First-principles data

formula & space group & system & theory & remark & result \\
\hline
pristine (110) face of NiAl & - & ordered monolayer of the phosphonic acid C10H6F17O3P (R-PO(OH)2 → RPO3* + H2, R = 1H,1H,2H,2H-perfluorodecyl), 2-molecule cell, 2.47 molecules/nm² & rev-vdW-DF2 & this kind of calculation missed its lab check; such tilts were far too large & mean θ$_{tilt}$ (tail axis to surface normal) 51.5 ° \\
TiSi2 & Fddd & randomly placed Ni atoms on Ti sites, 2.9 per 100 lattice sites, or 9% of the Ti sites & r2SCAN on PBEsol geometries & - & approximate percentage of the projected density of states at E$_F$ on Ti atoms 73 %; approximate percentage of the projected density of states at E$_F$ on Si atoms 19 %; approximate percentage of the projected density of states at E$_F$ on Ni atoms 8 % \\
reaction Ru(cymene)(tmm)* → Ru(cymene)* + tmm* on Ru(0001) precovered with 5.0 O per nm² & - & 1.59 nm² cell, cymene: p-cymene, tmm: trimethylenemethane & r2SCAN+rVV10//rev-vdW-DF2 & the same calculation in rev-vdW-DF2 missed its lab check on clean surfaces' barriers; the path may rise further; only an estimate, as no saddle converged & activation barrier relative to the adsorbed reactant 1.45 eV \\
alpha-quartz SiO2 & P3221 & S on O's site next to interstitial O, charge -1, spin 1/2, about C1 symmetry, nucleus: O with 2 Si at 1.59 to 1.77 Å, part of the defect, 2.4 Å from the atom with the most spin & hybrid DFT (HSE06) & this charge is never the stable one; the sign means little, as η is near 1 & eQV_zz/h at the ¹⁷O nucleus 4.20 MHz; asymmetry parameter η 0.96 \\
C impurity at the bcc-W Σ13(510)[001] STGB & - & 1 solute atom per 0.77 nm² & DFT (r2SCAN) & not checked against measurements; the fracture surfaces are metastable & surface binding energy of the solute relative to an interstitial site in bulk W, negative for binding, at the most stable site on either fracture surface -3.82 eV \\
an In vacancy near the interface of HfO2 on In-terminated InAs(001) & - & 0.2 Å into the InAs from interface 2, the lower cation-terminated (001) face of InAs against HfO2, at a site bonded to 2 As + 3 O & DFT (r2SCAN) & one site in one model; one charge is only metastable; includes a wider rearrangement of the stack; the defect moves or rebonds away from this site; not converged with the cell's size; the same calculation in HSE06 missed its lab check & Fermi level position above the InAs VBM where the stable charge state changes between +1 and -1 0.14 eV; Fermi level position above the InAs VBM where the stable charge state changes between -2 and -3 0.49 eV \\
ordered In$_{0.125}$Al$_{0.875}$N & Cm & In-site Sr, alloy with an ordered atomic arrangement & hybrid DFT (HSE06) & - & distance between Sr and its nearest neighbor N in the +1 charge state 2.27 Å; Sr off-site displacement, q = +1 0.19 Å; distance between Sr and its nearest neighbor N in the 0 charge state 2.26 Å; Sr off-site displacement, q = 0 0.17 Å \\
reaction AlH3(N(CH3)3)* → AlH3* + N(CH3)3* on Rh(111) precovered with 2.5 Me-amd per nm² & - & 1.57 nm² cell, Me-amd: N,N'-dimethylacetamidinate & RPBE//rev-vdW-DF2 & no saddle, and the path may rise further & E$_{max}$ of the proposed path vs. gas-phase reactant -0.79 eV \\